First-principles data

cleavage of the Si–N bond by aqueous HF2⁻ in the Si(OH)3-NHBH2 cluster model of SiBN, extra explicit waters: 3, etchant: 1 M, mechanism: associative | PBE0-D3(BJ)/SMD//B3LYP-D4 (remark: this method missed its lab check; in ωB97M-V/SMD it lies below a neighboring minimum, so is no barrier from that side) | Gibbs free energy of the second transition state (H transfer) relative to the separated reactants at 25 °C: 66.4 kJ/mol
non-crystalline SiO2 bearing 4.1 fluorine atoms per nm², etch step (*O)SiF3 + HCl(g) → *OH + SiClF3(g) (HCl breaking the last Si-O back bond; once the site has reacted with 1 HF), initial coordination shell of the reacting Si: 3 F at 1.56, 1.57 and 1.57 Å plus 1 O at 1.61 Å, scissile bond 1.61 Å, supercell area 1.45 nm² | r2SCAN+rVV10 (remark: one patch of a glass that a learned potential made; one site of one small amorphous model; the surface is metastable, as it has a lower form) | change in outward dipole moment per cell from the initial surface to the transition state: -0.13 e Å | shift in the out-of-plane dipole per cell relative to the pre-step surface (positive toward vacuum, after reaction and loss of any volatile product): -0.12 e Å
YPdSn [Pnma], r2SCAN-relaxed structure, b < a < c | PBEsol + Boltzmann transport with a constant mean free path (remark: the same calculation in r2SCAN missed its lab check; a component's sign depends on the scattering that is assumed) | ordinary low-field Hall coefficient R_H for B ∥ a at 295 K (negative for electrons): 5.82 ×10⁻¹⁰ m³/C | ordinary Hall effect (OHE) coefficient in a weak b-axis magnetic field at 295 K (negative for electrons): -0.402 ×10⁻¹⁰ m³/C | low-field ordinary R_H (295 K, H ∥ c): 3.54 ×10⁻¹⁰ m³/C | 295 K ordinary Hall coeff. (low field, avg. over directions, − for electrons, + for holes): 2.98 ×10⁻¹⁰ m³/C
substitutional N at the O site in a-InGaZnO with In:Ga:Zn = 3:2:1, oxygen site, original nearest neighbors: Ga 1.97 Å, In 2.12 Å, In 2.19 Å, In 2.22 Å | HSE06 hybrid DFT (remark: a learned potential made the glass; not checked against measurements, and a related check on crystals missed; one site in one model) | (+1/-1) CTL above the VBM: 1.54 eV
SiH2I2 adsorbed on Ir(111), with a quarter layer of O in fcc hollows (2×2), coverage 0.98 per nm², reacted: split into SiHI (on Ir and O), OH (with O from the surface, unbound) and I (on Ir), 1 Si-H and 1 I-Si bonds opened | rev-vdW-DF2 (remark: not checked against measurements; other products may be lower) | reactive adsorption energy E_ads vs. gas-phase adsorbate (more negative = stronger binding): -4.13 eV
isolated neutral Zn–Ga diatomic system, energies in the center-of-mass system, collision at zero impact parameter, lowest state found | scalar-relativistic Hartree-Fock (remark: not checked against measurements) | r_min at 1000 eV: 0.562 angstrom | r_min at 3000 eV: 0.3925 angstrom
aqueous oxidation of the Si-Si bond of Si(SiH3)(OH)2-SiH3 (a cluster model of silicon) by H2O2 with F⁻, +3 explicit H2O, [preassociated etchant] = 1 M, stepwise oxidation | ωB97M-V/SMD//B3LYP-D4 (remark: this method missed its lab check; the change with temperature is unreliable) | Gibbs free energy barrier at 80 °C (largest rise from the reactants or any preceding minimum): 68.6 kJ/mol | log10 of the Eyring rate constant per bond (s⁻¹) at 80 °C and 1 M preassociated etchant: 2.7
polar Pca2₁ HfO2 containing Be on 6.25% of cation sites together with compensating O-site vacancies on 3.12% of O sites, no applied stress, one quasirandom Hf30Be2O62 supercell, lowest-energy route found for polarity inversion of 32 f.u., path unconstrained | HSE06 on r2SCAN+rVV10 geometries (remark: not checked against measurements) | energy barrier to polarisation reversal, ΔE_b: 40.7 meV per formula unit
non-crystalline InGaZnO4, O atom (bonded to 1 In and 2 Ga; 2.98 Å from the defect) at an O vacancy (charge +2; the missing O was bonded to 1 In, 1 Ga and 2 Zn; nearest metals Zn at 2.2 Å, Zn at 2.4 Å, In at 2.4 Å, Ga at 3.0 Å and In at 3.6 Å) | r2SCAN meta-GGA (remark: not checked against measurements; a learned potential made the glass; includes a lasting rearrangement of the glass; without the cell's charged background, about 0.2 eV higher per unit of positive charge; with the core hole its sign may differ) | initial-state ΔBE(O 1s) vs. the O mean in the defect-free film: 0.34 eV | initial-state chemical shift of the O 1s XPS binding energy from the same atom's defect-free value: 0.09 eV
isolated neutral N–Al diatomic system, lowest-energy electronic state found | scalar-relativistic r2SCAN | energy gap between the two lowest electronic configurations found at 1.4 Å: 0.47 eV | energy gap between the two lowest electronic configurations found at 1.5 Å: 0.06 eV
gaseous SiF2(OiPr), name: difluoro(isopropoxo)silicon | ωB97M-V without VV10//ωB97X-D3(BJ) | permanent dipole moment: 2.72 D
gaseous HNEtMe, name: ethylmethylamine | PBE0-D3(BJ)//ωB97X-D3(BJ) | IP_vert: 8.63 eV | IE_ad: 7.89 eV